DFT results

crystal & symmetry & system & method & remark & result \\
\hline
Pd3CaB & #99 & +4.5% shear, axes [001] and [110] & PET-OMat-S (machine-learned potential) & - & lowest optical phonon frequency at Γ (imaginary shown as negative) 103.4 cm⁻¹ \\
CdNa2Se2 & #156 & - & SOGGA & - & volume per atom 24.3 A^3/atom \\
InAu9Sb2 & #164 & - & DFT-r2SCAN & without LO-TO splitting & ω_max(Γ) 141 cm⁻¹ \\
LaScNi4In2 & P-6m2 & on the lattice of LaYNi4In2 & GAM & - & calculated energy gap 0.00 eV \\